Simulation summary

Ag3 S4 Sb1 (Cc) was studied in DFT (r2SCAN), where its calculated density equals 5.19 g/cm3 and its E_coh per atom equals 3.01 eV per atom.
Within HSE06+D3, the potassium palladium oxide KPd2O3 (R-3m) is found to have an E_f of -0.79 eV per atom.
the manganese iron nitride MnFe2N (C2221) was studied in DFT (r2SCAN), where its calculated density equals 6.89 g/cm3, its energy relative to competing phases equals 190 meV/atom, its E_coh per atom equals 4.44 eV per atom and its Fermi-level density of states equals 0.29 per eV per atom.
Within DFT (r2SCAN), the Pd-Au-Pb compound PdAuPb (Pnma) is found to have a bulk modulus B of 95 GPa.